First-principles data

α-cristobalite SiO2(101) with 4.9 NH2 per nm², etch step (*O)3Si(NH2) + HF(g) + NH3(g) → (*O)2SiF(NH2) + *OH + NH3(g) (HF breaking the Si-O back bond, with NH3 as the proton's relay), 1.63 nm² cell by HSE06-D3(BJ)//r2SCAN+rVV10 with a CCSD(T) cluster correction (remark: not checked against measurements; a better way to the gas may need less; the surface is metastable, as it has a lower form) → desorption energy of the gas-phase product 0.32 eV
a-Si3N4 with 4.3 NH2/nm² and 4.3 NH/nm², etch step (*N)2(*NH)Si(NH2) + HF(g) + HF(g) → (*N)(*NH)SiF(NH2) + *NH + HF(g) (HF breaking the Si-N back bond (to *N), with a second HF as the proton's relay), at the Si that starts bonded to N at 1.71, N at 1.71, N at 1.81 and N at 1.85 Å, whose 1.81 Å bond breaks, 1.16 nm² cell by r2SCAN+rVV10 (remark: not checked against measurements; a better way to the gas may need less; its edge-sharing tetrahedra may be unusually reactive; one patch of a glass that a learned potential made; one site of one small amorphous model; the surface is metastable, as it has a lower form) → desorption energy of the gas-phase product 0.59 eV
aminated monoclinic HfO2(001), with 3.8 bridging NH2 and 3.8 bridging OH per nm², etch step *Hf + *NH2 + HCl(g) → *Hf-Cl + NH3(g) (HCl turning NH2 into NH3), 1.06 nm² cell by HSE06-D3(BJ)//r2SCAN+rVV10 (remark: not checked against measurements; a better way to the gas may need less; the surface is metastable, as it has a lower form) → product desorption energy 1.18 eV
Cl-passivated Si(001)-(2×1), reaction AsH3(g) + Cl* → AsH2* + HCl(g) (exchange with a surface group; the two bonds swap partners) at a surface Ge atom next to Ge, 2.36 nm² cell by ωB97M-V//r2SCAN+rVV10 with a CCSD(T) cluster correction (remark: not checked against measurements; includes a rearrangement after desorption) → desorption energy of the gaseous product -0.16 eV
otherwise clean Si(001)-2×1, reaction H* + H* → H2(g) (recombinative desorption) at facing atoms of two dimer rows (Si-H and Si-H), 2.36 nm² cell by r2SCAN+rVV10 (remark: not checked against measurements; a bare dimer is flat rather than buckled in some state; a state with two lone dangling bonds may have a lower, spin-polarized form; includes a rearrangement after desorption; its electronic state is in doubt) → desorption energy of the gaseous product -0.20 eV
Pt(111) with a terrace F density of 8.4 per nm², etch step *PtF5 + *F → PtF6(g) (the Pt is an adatom, and takes F from the terrace), 1.07 nm² cell by rev-vdW-DF2//r2SCAN+rVV10 (remark: not checked against measurements; the open-shell product is less sure) → desorption energy of the gas-phase product from its most stable adsorbed configuration found 2.51 eV
hydroxyl-terminated α-Al2O3(0001), 15.3 bridging OH per nm², reaction O-H* + Zr(NEtMe)4 → O-Zr(NEtMe)3* + HNEtMe (first ligand exchange), 1.37 nm² cell by HSE06-D3(BJ)//r2SCAN+rVV10 (remark: not checked against measurements; includes a rearrangement after desorption; other bonds change too) → desorption energy of the gaseous product -0.98 eV
Ir(111) with a terrace Cl density of 1.0 per nm², etch step *Ir + *Cl → IrCl(g) (the Ir is an adatom, and takes Cl from the terrace), 1.02 nm² cell by rev-vdW-DF2//r2SCAN+rVV10 (remark: not checked against measurements; the open-shell product is less sure) → product desorption energy 5.25 eV, desorption energy of the gas-phase product from its most stable adsorbed configuration found 5.91 eV